Calculated properties

crystal, symmetry, system, theory, remark, acceptor transition level relative to the valence band maximum [eV], distance of the deepest charge transition level from the closer band edge [eV]
orthorhombic Th₂Se₅, Pbcn, Sb_Th, a hydrogen-like model (on r2SCAN's band mass), a hydrogen-like estimate, 0.00, 0.00